{"formula": "Ga3ScO6", "sg": "R3, rhombohedral", "case": "at the lattice parameters of Ga3AlO6", "xc": "GFN1-xTB (tight binding)", "shear modulus (VRH average) [GPa]": 32.71, "Hill Young's modulus EH [GPa]": 89.45, "elastic modulus C11 [GPa]": 207.6, "elastic modulus C12 [GPa]": 98.17, "elastic modulus C13 [GPa]": 54.78, "elastic modulus C33 [GPa]": 188.8}
{"formula": "HfTa2N3", "sg": "P-3m1, trigonal", "xc": "MACE-MPA-0 (machine-learned potential)", "shear modulus (VRH average) [GPa]": 63.54, "Hill Young's modulus EH [GPa]": 178.2, "elastic modulus C11 [GPa]": 398.1, "elastic modulus C12 [GPa]": 281.0, "elastic modulus C13 [GPa]": 259.5, "elastic modulus C33 [GPa]": 354.6}